Simulation summary

## N3O4Sc3Si2 [I-4m2], at p = 7.5 GPa
MACE-MPA-0 (machine-learned potential) results
atomic volume: 9.5 Å³/atom

## ordered Mg0.5Hg0.5Se [R3m]
r2SCAN0 results
calculated E_gap: 2.09 eV

## O5SnW [Pmn21]
PBE results
largest O–ligand distance in the first coordination shell: 2.089 angstrom

## In2LiRu [Fm-3m], ε_biax = +4.5% in the (110) plane, all other strains zero
LDA results
mean density of states in a window of roughly ±0.2 eV centred on E_F: 0.525 states/eV per atom
average v_F: 6.117 10⁵ m/s
energy relative to the unstrained structure: 49.17 meV per atom
average in-plane stress (tensile positive): 9.703 GPa